DFT results

According to a collision-limit estimate on r2SCAN-D4//PBE0-D3(BJ), the gas-phase reaction ScPhCl2 → ScCl2 + Ph (remark: not checked against measurements) has a log10(k∞,max/s⁻¹) at 200 °C of -16.9, a log10(k∞,max/s⁻¹) at 300 °C of -10.7 and a log10(k∞,max/s⁻¹) at 400 °C of -6.4.
At the a collision-limit estimate on ωB97M(2)//PBE0-D3(BJ) level, the gas-phase reaction ZnCl2(OH2) → ZnCl2 + H2O (remark: not checked against measurements) shows a log10(k∞,max/s⁻¹) at 200 °C of 9.5, a log10(k∞,max/s⁻¹) at 300 °C of 10.5 and a log10(k∞,max/s⁻¹) at 400 °C of 11.2.